Computed values

compound & space group & method & result \\
\hline
Ga$_3$Pd$_2$Sr$_2$ & C2/m & r²SCAN & ħω_p 3.89 eV; v$_F$,rms 5.68 ×10⁵ m/s; electrical resistivity times electron MFP 20.2 ×10⁻¹⁶ Ω m²; minimum unscreened plasma frequency 3.17 eV; maximum plasma frequency 4.71 eV; resistivity scaling figure of merit ρλ for the best axis 15.3 ×10⁻¹⁶ Ω m² \\
Al$_4$La$_6$Pt$_{13}$ & Im-3m & r²SCAN & average volume of lanthanum atoms by Bader partitioning 19.8 Å³; average volume of platinum atoms by Bader partitioning 24.0 Å³; average volume of aluminum atoms by Bader partitioning 7.7 Å³ \\
Pt$_8$SiZn$_2$ & C2/m & r²SCAN & product of resistivity and electron mean free path along the least favourable axis 18.3 ×10⁻¹⁶ Ω m² \\
Au$_2$Cu$_2$Sn & P4/mbm & r²SCAN & shortest Cu–Cu distance 2.64 angstrom; minimum Cu–Au interatomic distance 2.65 angstrom; minimum Cu–Sn interatomic distance 2.71 angstrom \\